## MgB2N2 (R-3m), (10-14) surface
r2SCAN results
ionization potential (IP): 2.3 eV

## Ba2SrGe2Si2Se (#46)
r2SCAN+rVV10 results
G-modulus: 24 GPa
Young's modulus E: 60 GPa